Simulation summary

ruthenium solute at the Σ9 (221)[1-10] coincidence-site-lattice symmetric tilt boundary in bcc molybdenum, one solute atom per 0.89 nm²; r2SCAN meta-GGA (remark: not checked against measurements); energy change on moving the solute from a substitutional site in bulk Mo to its most stable site on either fracture surface -0.86 eV